Calculated properties

tetragonal La₂Bi₂O₄I₃Br (I4mm)
functional: rev-vdW-DF2
formation energy from the elements: -2.18 eV per atom

tetragonal BaLa₅S₈ (I4̄)
functional: GGA-PBEsol
single-crystal elastic constant C33: 143.4 GPa
single-crystal elastic constant C44: 36.39 GPa
VRH Poisson's ratio: 0.285
aggregate compressional wave velocity VP: 4.847 km/s
speed of sound (shear waves, polycrystal): 2.658 km/s
Debye characteristic temperature from elastic data: 307.8 K

cubic Nb₆WSi (Pm3̄)
functional: SevenNet-0 (machine-learned potential)
remark: without LO-TO splitting
maximum zone-center phonon frequency (no LO-TO splitting): 231 cm^-1

rhombohedral ZnAl₂Se₄ (R3̄m)
functional: r2SCAN+rVV10
electron effective mass: 0.37 m_e

trigonal MgLaNi₂Ga₂ (P3̄m1), +1.6% biaxial strain in the (0001) plane
functional: SevenNet-l3i5 (machine-learned potential)
atomic volume: 18.5 Å³/atom

hexagonal UNi₆Ge₆ (P6/mmm)
functional: r²SCAN
electronic DOS in a window of about ±0.4 eV centered on the Fermi energy: 0.727 states/eV per atom
DOS spin polarization near EF: 20.84 %
maximum local spin moment: 1.987 μ_B

cubic Ca₂CdSn (Fm3̄m)
functional: r2SCAN+SOC
atomic volume: 27.9 Å³/atom

tetragonal Ti₄CoHg (P4/mmm)
functional: PBEsol+SOC
remark: doubtful: the run may have ended in a false, metastable or unconverged electronic or spin state
magnetic moment: 0.00 Bohr magnetons per atom